crystal & symmetry & theory & result \\
\hline
F$_{6}$MgMnV & P4$_{2}$nm, tetragonal & HSE06 & calculated smallest direct gap 3.55 eV \\
Ag$_{2}$SrY & P4/mmm, tetragonal & r2SCAN & CIELAB lightness 67; CIE 1976 a* coordinate 3; CIELAB yellow-blue coordinate b* -3; chroma (C*$_{ab}$) 4 \\